DFT results

Within r2SCAN+rVV10, the reaction H2(g) + Cl* → H* + HCl(g) (exchange with a surface group; the two bonds swap partners) at a surface Si atom on Si(111)-Cl surface (1.15 nm² cell) is found to have a zero-point correction to the activation barrier (from the adsorbed state) of 0.04 eV, a zero-point correction to the transition-state energy (relative to the separated reactants) of 0.07 eV, a zero-point correction to the adsorption energy before reaction of 0.03 eV and a zero-point correction to the reaction energy (from the separated reactants to the separated products) of 0.08 eV.

a near-interface hydrogen interstitial in HfO<sub>2</sub>/SiO<sub>2</sub>/strained Si<sub>0.5</sub>Ge<sub>0.5</sub>(001) (lattice-matched in plane to Si) (3.0 Å into the amorphous SiO2 from interface 2, the first interface of SiO2 with HfO2, bonded to 1 O at charge +1, bonded to 1 Si at charge -1) was studied in DFT-HSE06 (remark: one site in one model; one charge is only metastable; a lower state of another sort isn't counted; this method missed its lab check), where its transition level above valence band of Si0.5Ge0.5 (+1/-1) equals -0.36 eV, its transition level below conduction band of Si0.5Ge0.5 (+1/-1) equals 1.09 eV, its transition level above valence band of amorphous SiO2 (+1/-1) equals 3.88 eV, its transition level below conduction band of amorphous SiO2 (+1/-1) equals 3.59 eV, its transition level above valence band of amorphous HfO2 (+1/-1) equals 3.35 eV and its transition level below conduction band of amorphous HfO2 (+1/-1) equals 2.20 eV.

polar orthorhombic (Pca21) ZrO2 with Ce on 6.25% of the cation sites ((111) film at +3% biaxial strain, one quasi-random Zr30Ce2O64 cell, uniform polarization reversal with the polar and spacer layers swapping roles) was studied in DFT (LDA) (remark: the same calculation in r2SCAN+rVV10 missed its lab check; real films switch at far lower fields), where its intrinsic coercive field from the path's steepest slope (forward) equals 3.7 MV/cm and its intrinsic coercive field from the path's steepest slope (backward) equals 3.6 MV/cm.

An O atom (neighbours In at 2.06 Å (which has 4 O), In at 2.07 Å (5 O), In at 2.17 Å (5 O); 2.08 Å from the defect) at an O vacancy (charge +2; the missing O was bonded to 2 In and 1 Ga; nearest metals In at 2.3 Å, In at 2.4 Å, Ga at 2.6 Å, Zn at 3.4 Å and Ga at 3.5 Å) in amorphous multicomponent oxide with In, Ga and Zn cations in a mole ratio of 3:1:2 was studied in LAK with a full core hole on r2SCAN geometries (remark: such values missed their lab check; a learned potential made the glass), where its shift of the onset of the O K-edge absorption (relative to the same atom without the defect) equals -0.84 eV and its shift of the centroid of the O K-edge absorption (relative to the same atom without the defect) equals 0.05 eV.

An O atom (bonded to 2 In, 1 Ga and 1 Zn; 3.86 Å from the defect) (the lower in coupling of 2 such) at interstitial H (charge +1; as a hydroxyl; nearest metals Ga at 2.3 Å, Ga at 2.4 Å, In at 2.6 Å, Ga at 3.0 Å and Ga at 3.0 Å) in amorphous InGaZnO<sub>4</sub> quenched at 3 K/ps was studied in HSE06 on r2SCAN geometries (remark: such values missed their lab check; a learned potential made the glass), where its quadrupole coupling C_Q of ¹⁷O equals -2.78 MHz.

Ag substituted at the Mo position in non-crystalline MoN (mean over sites) was studied in RPBE on r2SCAN geometries (remark: not checked against measurements; a learned potential made the glass; some hops end in hardly any well; some hops differ from the host atom's; only 1 site gave a value; sites were chosen for an easy hop of the host's atom), where its activation energy of the vacancy hop relative to Mo's own (barrier difference less binding) equals -2.51 eV.

the gas-phase reaction Bi(OEt)3 → BiH(OEt)2 + MeCHO was studied in PBE0-D3(BJ) (remark: not checked against measurements), where its reaction enthalpy at 298 K equals 106.2 kJ/mol and its reaction entropy at 298 K and 1 bar equals 174 J/(mol K).

A surface Mo atom (bonded to O and 10 Mo, and to O of the adsorbate; 1.1 Å below the adsorbate-free surface's top heavy atom) beside intact adsorbed SiMe3(OMe) on p(2×1)-O/Mo(110) (0.5 ML, threefold hollow) (coverage 0.89 per nm²) was studied in PBEsol ΔSCF on r2SCAN+rVV10 geometries (remark: its lab check passed, but had no case like this; at best metastable, as a reacted form is lower), where its core-level Mo 3d5/2 binding energy (from the Fermi level, calibrated to one measured line) equals 228.15 eV and its core-level Mo 3d5/2 binding-energy shift (relative to the substrate's own line) equals 0.25 eV.

Within DFT-r2SCAN, missing N atom near the interface of an Al<sub>2</sub>O<sub>3</sub> film on Al<sub>0.25</sub>Ga<sub>0.75</sub>N(0001) (6.1 Å into the Al0.25Ga0.75N from interface 2, the N face, (000-1), of Al0.25Ga0.75N against Al2O3, at a site bonded to 1 Al + 3 Ga, Fermi level at the VBM of Al0.25Ga0.75N, against N2 molecules) (remark: one site in one model; not checked against measurements) is found to have a formation energy (charge +3) of 2.03 eV, a formation energy (charge +2) of 2.04 eV, a formation energy (charge +1) of 2.06 eV, a formation energy (charge 0) of 4.73 eV and a formation energy (charge -1) of 7.70 eV.

polar o-HfO<sub>2</sub> with 9.38% of the cations replaced by Mn and 4.69% of the O sites left vacant as compensation (stress-free, one quasi-random Hf29Mn3O61 cell, uniform polarization reversal with the polar and spacer layers swapping roles) was studied in DFT-r2SCAN (remark: not checked against measurements; the polar phase is strongly distorted), where its switching barrier equals 53.2 meV per formula unit, its energy of the reversed state relative to the start, with the dopants left in place equals 49.3 meV per formula unit and its spontaneous polarization (half the charge switched along c) equals 37.2 μC/cm².

Within r2SCAN+rVV10, the reaction Hf(NEtMe)4 → Hf(NEtMe)3* + NEtMe* (Hf(NEtMe)4 = tetrakis(ethylmethylamido)hafnium) at a full inhibitor layer of aniline (bound by aniline → C6H6N* + ½ H2; 1.9 per nm²) on Ru (0001), bare (1.57 nm² cell) (remark: not checked against measurements) is found to have a transition-state energy (relative to the separated reactants) of 0.42 eV, an activation barrier (from the adsorbed state) of 1.62 eV, a shift of the transition-state energy by the inhibitor (inhibited less uninhibited surface, each at its best site) of 3.51 eV and a reaction energy (from the separated reactants to the adsorbed products) of -1.14 eV.

Within transition-state theory on ωB97M-V//r2SCAN+rVV10, the reaction [C4H10N]H* + HfCp(NMe2)3 → [C4H10N]Hf(C5H5)(NMe2)2* + HNMe2 (HfCp(NMe2)3 = (cyclopentadienyl)tris(dimethylamido)hafnium) at a full inhibitor layer of butylamine (bound by BuNH2 → C4H11N*; 1.7 per nm²) on amorphous Si<sub>3</sub>N<sub>4</sub> with 4.3 NH<sub>2</sub> and 4.3 NH per 100 Å² of surface (1.16 nm² cell, gas at 10 Pa) (remark: not checked against measurements; a product has no bond to the surface, and might desorb; an unconfirmed saddle; its edge-sharing tetrahedra may be unusually reactive; one patch of a glass that a learned potential made; other bonds change too; the slab has a lower form; with estimated vibrations) is found to have a log10 of the net rate per site in s⁻¹, ignoring competing reactions (150 °C) of -1.7, a log10 of the net rate per site in s⁻¹, ignoring competing reactions (250 °C) of -2.0 and a log10 of the net rate per site in s⁻¹, ignoring competing reactions (350 °C) of -2.2.

Within ωB97M-V//ωB97X-D3(BJ), the gas-phase dissociation Mo(EtCp)(NO)⁻ → Mo(EtCp)⁻ + NO (remark: not checked against measurements) is found to have a dissociation energy at 0 K of 3.58 eV.

one Sr atom on free-standing pristine monolayer 1T-PtSe2 was studied in rev-vdW-DF2 on r2SCAN+rVV10 geometries (remark: the same calculation in r2SCAN+rVV10 missed its lab check), where its binding energy (at its deepest site, against the free atom, positive if bound) equals 2.24 eV.

the gas-phase ion-pair formation e⁻ + ZnCl2(OMe2) → ZnCl2⁻ + Me2O⁺ + e⁻ was studied in r2SCAN-D4//ωB97X-D3(BJ) (remark: not checked against measurements), where its thermochemical threshold energy at 0 K equals 8.99 eV.

one Pd atom on a free-standing 1H-MoS<sub>2</sub> sheet missing one complete MoS_6 trigonal prism was studied in r2SCAN+rVV10 (remark: not checked against measurements; the empty opening is metastable; the atom falls into the opening, which then holds it; leaving the opening costs more), where its barrier to pass through the sheet from where it lands equals 0.00 eV.